First-principles data

α-tungsten hexachloride (at 4.5 GPa) was studied in rev-vdW-DF2 (remark: doubtful), where its me* equals 0.95 m_e.

tin platinum sulfide (SnPtS4) [Pma2] was studied in r2SCAN, where its me* equals 0.68 m_e.

A freestanding sheet of ordered W0.5Mo0.5S1.5Se0.5 was studied in HSE06, where its me* equals 0.36 m_e.

Within AK13, TiInAgCu2Se4 [P-42m] is found to have a me* of 1.89 m_e.

Within r2SCAN, Cs2PtBi2 [Cmcm] (on the lattice of Cs2PtSb2) is found to have a me* of 0.25 m_e.

C10H16N2Se2 [P-1] (at 1 GPa) was studied in r2SCAN+D4, where its me* equals 2.38 m_e.

Sr2BiSbO6 [C2/m] was studied in LAK, where its me* equals 0.45 m_e.

CaLa2O4 [Cmcm] was studied in PBEsol+D3, where its me* equals 0.98 m_e.

Within PBEsol, Cu3VSSe3 [R3m] is found to have a me* of 1.50 m_e.

Within MGGAC, Al3GaSe6 [Cm] (-1.5% biaxial strain in the (001) plane) is found to have a me* of 0.44 m_e.

HgLi2SiSe4 [I-42m] was studied in PBEsol, where its me* equals 0.16 m_e.

Within r2SCAN, the Ba-Mg-Bi compound Ba2MgBi2 [Cmc2_1] (-0.8% uniaxial strain along [010]) is found to have a me* of 0.13 m_e.

AuBSe2 [I-42d] was studied in EV93, where its me* equals 0.11 m_e.

Ga6S2OSe6 [Imm2] was studied in r2SCAN, where its me* equals 0.21 m_e.

lead hafnium selenide (PbHfSe3) [Pm-3m] was studied in HSE06, where its me* equals 0.21 m_e.

BiSr2SbO4BrCl [Pm] (at 2 GPa) was studied in PBEsol, where its me* equals 0.79 m_e.